the reaction SiH2Cl2* → SiH2Cl* + Cl* on Ru/Si-terminated CsCl-type RuSi(110) precovered with 16.5 Ru per nm² (0.97 nm² cell) was studied in rev-vdW-DF2 (remark: this method missed its lab check on clean surfaces' barriers; the surface itself rearranges; the program warned about an electronic state; an adsorbed state may be short-lived; a lower path, on which other bonds change too, may exist; the path may rise further; only an estimate, as no saddle converged), where its reverse E_a relative to isolated adsorbed products equals 2.69 eV.
SiH3Cl* dissociation into SiH3* and Cl* on Si-terminated TaSi2(10-12) with 6.5 preadsorbed I atoms per nm² (in-plane cell area 1.53 nm²) was studied in RPBE//rev-vdW-DF2 (remark: the surface itself rearranges; the layer rearranges into a higher form than its reference, and a lower one may exist; an adsorbed state may be short-lived; the barrier may be far too high, as the path may not begin at the reactant's lowest pose; the search may have missed a lower arrangement of the layer), where its reverse E_a relative to isolated adsorbed products equals 0.72 eV.
Within r2SCAN+rVV10//rev-vdW-DF2, H2* → 2 H* on Al/Co-terminated CoAl(110) with 7.7 CH3 per nm² preadsorbed (in-plane cell area 0.91 nm²) (remark: the same calculation in rev-vdW-DF2 missed its lab check on clean surfaces' barriers; the slab's lower magnetic state isn't used) is found to have a reverse E_a relative to isolated adsorbed products of 2.32 eV and a transition-state energy relative to the gas-phase reactant of 1.08 eV.
the reaction BH3* → BH2* + H* on Mo(321) precovered with 10.8 F per nm² (1.11 nm² cell) was studied in RPBE//rev-vdW-DF2, where its reverse E_a relative to isolated adsorbed products equals 0.32 eV and its ΔE_TS relative to the clean surface (gas-phase reference for both) equals 1.50 eV.
the reaction Al(CH3)* → Al* + CH3* on Al-terminated Al3Ti(110) precovered with 10.7 C per nm² (1.4 nm² cell) was studied in RPBE//rev-vdW-DF2 (remark: the surface itself rearranges; the layer rearranges into a lower form than its reference; the layer has a lower arrangement that the search missed; the saddle has no imaginary mode on a rigid slab; may include a further rebuilding of the surface), where its reverse E_a relative to isolated adsorbed products equals 0.64 eV.
Within RPBE//rev-vdW-DF2, SiHCl3* dissociation into SiCl3* and H* on Si-terminated Mo3Si(110) with 8.9 preadsorbed C atoms per nm² (in-plane cell area 1.35 nm²) (remark: the surface itself rearranges; an adsorbed state may be short-lived; may include a further rebuilding of the surface) is found to have a reverse E_a relative to isolated adsorbed products of 1.71 eV.
the reaction CH* → C* + H* on Ni-terminated δ-Ni2Si(100) (axes b < a < c) precovered with 13.4 Si per nm² (in-plane cell area 1.05 nm²) was studied in optB88-vdW//rev-vdW-DF2 (remark: the same calculation in rev-vdW-DF2 missed its lab check on clean surfaces' barriers; the surface itself rearranges), where its reverse E_a relative to isolated adsorbed products equals 1.37 eV.
the splitting of surface-bound SiH3Cl into surface-bound SiH3 and Cl on the Co/Si-terminated (100) face of CoSi already carrying 3.4 CO adsorbates per square nanometer (in-plane cell area 1.17 nm²) was studied in r2SCAN+rVV10//rev-vdW-DF2 (remark: the same calculation in rev-vdW-DF2 missed its lab check on clean surfaces' barriers; the barrier may be too high, as the path starts above the reactants' lowest state; the slab's lower magnetic state isn't used), where its reverse E_a relative to isolated adsorbed products equals 0.69 eV and its transition-state energy relative to the gas-phase reactant equals -1.43 eV.